{"formula": "CsY2TlTe4", "sg": "#187", "xc": "SG4", "frequency of the lowest Γ-point optical mode (negative values denote imaginary frequencies) [1/cm]": 32.17, "one-third of the trace of the high-frequency dielectric tensor": 8.558, "long-wavelength index of refraction (isotropic average)": 2.925}
{"formula": "NiSn8", "sg": "#189", "xc": "PET-OMat-S (machine-learned potential)", "frequency of the lowest Γ-point optical mode (negative values denote imaginary frequencies) [1/cm]": 34.43}
{"formula": "Pb4Sn2S3Te3", "sg": "#156", "xc": "PET-OMAD-S (machine-learned potential)", "frequency of the lowest Γ-point optical mode (negative values denote imaginary frequencies) [1/cm]": 27.34}
{"formula": "SrCa3Po4", "sg": "#221", "xc": "PBEsol", "frequency of the lowest Γ-point optical mode (negative values denote imaginary frequencies) [1/cm]": 38.04}